Computed values

| Compound | Symmetry | Functional | Volume [Å³/atom] |
|---|---|---|---|
| RbLu2F7 | P-31c | r2SCAN | 16.5 |